First-principles data

Calculations on L21 CrMn<sub>2</sub>Al (Fm-3m, No. 225) with MACE-MPA-0 (machine-learned potential) yield a formation energy of -0.21 eV per atom. With PBE+D3, we obtain for GaAl7P8 (R3m) a volume of 20.8 Å³ per atom. Calculations on TaNbCo<sub>4</sub> (F-43m, No. 216) (ISPIN = 1) with AM05 yield a theoretical band gap of 0.00 eV. With DFT (PBEsol), we obtain for Ba<sub>2</sub>ZrPbO<sub>6</sub> (P4/mmm, No. 123) (+2% uniaxial strain parallel to [110]) a mean transverse strain of -0.508 %.